Simulation summary

Task: estimate the DFT (r2SCAN) result for MnCo$_{4}$In$_{3}$ in R$\bar{3}$m ((0001) in-plane biaxial strain of +1.5%).
Answer: average DOS within approximately ±0.2 eV of the Fermi level 0.906 states/eV per atom, DOS spin polarization near E$_{F}$ -52.75 % and maximum site-projected spin moment 3.698 μ_B

Task: estimate the DFT-PBEsol result for cubic ScN (+1% (001) biaxial strain, out-of-plane dimension fixed).
Answer: average DOS within approximately ±0.2 eV of the Fermi level 0.029 states/eV per atom, energy relative to the unstrained structure 3.353 meV per atom and mean biaxial stress (tension positive) 4.991 GPa

Q: What does hybrid DFT (HSE06) give for Y2WMoSi2C in Cm (-2% uniaxial strain along [001])?
A: The average DOS within approximately ±0.2 eV of the Fermi level is 0.149 states/eV per atom.

Q: What does hybrid DFT (HSE06) give for Ni$_{2}$AgCu$_{5}$ in Pmm2 (uniaxial strain ε = -1% along [100])?
A: The average DOS within approximately ±0.2 eV of the Fermi level is 0.310 states/eV per atom, the energy relative to the unstrained structure is 0.538 meV per atom and the tension-positive uniaxial stress is -1.323 GPa.

Task: estimate the DFT (r2SCAN) result for Ni3IrPt4 in I4/mmm.
Answer: average DOS within approximately ±0.2 eV of the Fermi level 1.010 states/eV per atom, DOS spin polarization near E$_{F}$ -46.75 % and maximum site-projected spin moment 1.000 μ_B

Task: estimate the DFT (LDA) result for α-Ta$_{2}$C (strained +2.25% in shear between [1$\bar{1}$00] and [0001]) (remark: doubtful: the k-mesh, or the interpolation on it, may be too coarse).
Answer: average DOS within approximately ±0.2 eV of the Fermi level 0.254 states/eV per atom

Q: What does DFT (LDA) give for HfFeCo$_{4}$ in F$\bar{4}$3m?
A: The average DOS within approximately ±0.2 eV of the Fermi level is 1.270 states/eV per atom, the DOS spin polarization near E$_{F}$ is -54.62 % and the maximum site-projected spin moment is 2.647 μ_B.

Q: What does r2SCAN+rVV10 give for Cu3Si in Fm-3m (on the lattice of Fe3Si)?
A: The average DOS within approximately ±0.2 eV of the Fermi level is 0.203 states/eV per atom and the average Fermi velocity is 11.71 10⁵ m/s.